{"formula": "BaMgAsO₄F", "sg": "#15", "xc": "HSE", "average of the 7 shortest interatomic distances from the Ba site [Å]": 2.712}